{"compound": "tetragonal Sr2CaRuO6", "space_group": "I4/m, No. 87", "method": "PBEsol+DMFT", "largest long-lived d-shell local moment in the paramagnetic state [μ_B]": 1.439, "largest instantaneous d-shell magnetic moment [μ_B]": 2.095}
{"compound": "tetragonal CrGeAl2", "space_group": "I4/mmm, No. 139", "system": "at 10 GPa", "method": "PBEsol+DMFT", "largest long-lived d-shell local moment in the paramagnetic state [μ_B]": 1.467, "largest instantaneous d-shell magnetic moment [μ_B]": 2.327}
{"compound": "orthorhombic Mo2Co5Rh", "space_group": "Amm2, No. 38", "method": "PBEsol+DMFT", "largest long-lived d-shell local moment in the paramagnetic state [μ_B]": 0.294, "largest instantaneous d-shell magnetic moment [μ_B]": 1.773, "QP mass enhancement": 1.530}
{"compound": "tetragonal CrPt2Cu", "space_group": "P4/mmm, No. 123", "method": "PBEsol+DMFT", "largest long-lived d-shell local moment in the paramagnetic state [μ_B]": 2.911, "largest instantaneous d-shell magnetic moment [μ_B]": 3.311}
{"compound": "rutile VO2", "space_group": "P42/mnm", "method": "PBEsol+DMFT", "largest long-lived d-shell local moment in the paramagnetic state [μ_B]": 0.663, "largest instantaneous d-shell magnetic moment [μ_B]": 1.573, "QP mass enhancement": 2.059}
{"compound": "Sr2Ti2O5", "space_group": "Pmmm", "method": "PBEsol+DMFT", "largest long-lived d-shell local moment in the paramagnetic state [μ_B]": 0.323, "largest instantaneous d-shell magnetic moment [μ_B]": 1.311, "QP mass enhancement": 1.518}
{"compound": "rhombohedral ScFeO3", "space_group": "R-3c, No. 167", "method": "PBEsol+DMFT", "largest long-lived d-shell local moment in the paramagnetic state [μ_B]": 4.648, "largest instantaneous d-shell magnetic moment [μ_B]": 4.680}
{"compound": "hexagonal Sr3MnN3", "space_group": "P6_3/m, No. 176", "system": "+0.5% equibiaxial strain in (0001)", "method": "PBEsol+DMFT", "largest long-lived d-shell local moment in the paramagnetic state [μ_B]": 1.739, "largest instantaneous d-shell magnetic moment [μ_B]": 2.310, "QP mass enhancement": 3.100}
{"compound": "rhombohedral BaVH6", "space_group": "R-3, No. 148", "method": "PBEsol+DMFT", "largest long-lived d-shell local moment in the paramagnetic state [μ_B]": 1.143, "largest instantaneous d-shell magnetic moment [μ_B]": 1.666}
{"compound": "Ta6NiAs2", "space_group": "P-62m", "method": "PBEsol+DMFT", "largest long-lived d-shell local moment in the paramagnetic state [μ_B]": 0.053, "largest instantaneous d-shell magnetic moment [μ_B]": 1.088, "QP mass enhancement": 1.024}
{"compound": "orthorhombic Fe3Pt", "space_group": "Immm, No. 71", "method": "PBEsol+DMFT", "largest long-lived d-shell local moment in the paramagnetic state [μ_B]": 2.288, "largest instantaneous d-shell magnetic moment [μ_B]": 2.621}
{"compound": "TiFeCoSi", "space_group": "F-43m", "method": "PBEsol+DMFT", "largest long-lived d-shell local moment in the paramagnetic state [μ_B]": 0.485, "largest instantaneous d-shell magnetic moment [μ_B]": 1.678, "QP mass enhancement": 1.728}
{"compound": "tetragonal ordered VMn2Ge0.5Si0.5", "space_group": "P4/mmm, No. 123", "system": "P4/mmm atomic arrangement with 67% mixed pairs", "method": "PBEsol+DMFT", "largest long-lived d-shell local moment in the paramagnetic state [μ_B]": 0.516, "largest instantaneous d-shell magnetic moment [μ_B]": 1.953, "QP mass enhancement": 1.619}
{"compound": "orthorhombic ordered MnAl1.5Ga1.5", "space_group": "Cmm2, No. 35", "method": "PBEsol+DMFT", "largest long-lived d-shell local moment in the paramagnetic state [μ_B]": 1.821, "largest instantaneous d-shell magnetic moment [μ_B]": 2.483}
{"compound": "orthorhombic Ni2In", "space_group": "Cmcm, No. 63", "system": "uniaxial [100] strain of -1.5%", "method": "PBEsol+DMFT", "largest long-lived d-shell local moment in the paramagnetic state [μ_B]": 0.124, "largest instantaneous d-shell magnetic moment [μ_B]": 0.989, "QP mass enhancement": 1.590}
{"compound": "orthorhombic WTi2IrO8", "space_group": "Cmm2, No. 35", "system": "at 15 GPa", "method": "PBEsol+DMFT", "largest long-lived d-shell local moment in the paramagnetic state [μ_B]": 0.037, "largest instantaneous d-shell magnetic moment [μ_B]": 1.195, "QP mass enhancement": 1.020}
{"compound": "orthorhombic V11Co", "space_group": "Immm, No. 71", "method": "PBEsol+DMFT", "largest long-lived d-shell local moment in the paramagnetic state [μ_B]": 0.278, "largest instantaneous d-shell magnetic moment [μ_B]": 1.909, "QP mass enhancement": 1.313}
{"compound": "hexagonal V3Ir3Ge2Si", "space_group": "P-62m, No. 189", "system": "lattice fixed to that of Nb3Ir3Ge2Si", "method": "PBEsol+DMFT", "largest long-lived d-shell local moment in the paramagnetic state [μ_B]": 1.768, "largest instantaneous d-shell magnetic moment [μ_B]": 2.463, "QP mass enhancement": 3.390}
{"compound": "tetragonal Mn2Mo3Pt2Ni3", "space_group": "P4/mmm, No. 123", "method": "PBEsol+DMFT", "largest long-lived d-shell local moment in the paramagnetic state [μ_B]": 3.547, "largest instantaneous d-shell magnetic moment [μ_B]": 3.706}
{"compound": "YRu3AlSn", "space_group": "P63/mmc", "method": "PBEsol+DMFT", "largest long-lived d-shell local moment in the paramagnetic state [μ_B]": 0.268, "largest instantaneous d-shell magnetic moment [μ_B]": 1.514, "QP mass enhancement": 1.330}
{"compound": "tetragonal FeAgO4", "space_group": "I-4, No. 82", "system": "+1.6% equibiaxial strain in (100)", "method": "PBEsol+DMFT", "largest long-lived d-shell local moment in the paramagnetic state [μ_B]": 0.867, "largest instantaneous d-shell magnetic moment [μ_B]": 1.887}
{"compound": "tetragonal Hf2MnAu9", "space_group": "P4/mmm, No. 123", "method": "PBEsol+DMFT", "largest long-lived d-shell local moment in the paramagnetic state [μ_B]": 3.760, "largest instantaneous d-shell magnetic moment [μ_B]": 3.818}
{"compound": "trigonal PdNi2InSb", "space_group": "P3m1, No. 156", "method": "PBEsol+DMFT", "largest long-lived d-shell local moment in the paramagnetic state [μ_B]": 0.094, "largest instantaneous d-shell magnetic moment [μ_B]": 0.982, "QP mass enhancement": 1.282}
{"compound": "orthorhombic CrAsSiO", "space_group": "Pmma, No. 51", "method": "PBEsol+DMFT", "largest long-lived d-shell local moment in the paramagnetic state [μ_B]": 2.752, "largest instantaneous d-shell magnetic moment [μ_B]": 3.153}